Computed values

HgIn₄Sb₄Te in #160
functional: r2SCAN
bulk modulus B: 42 GPa

Sm2Hf2O7 in Fd-3m
functional: r2SCAN
bulk modulus B: 184 GPa

SrIr₄Ge₅As in #23, without spin polarization
functional: r2SCAN
bulk modulus B: 151 GPa

ScZr₂N₂ in #166
functional: r2SCAN
bulk modulus B: 170 GPa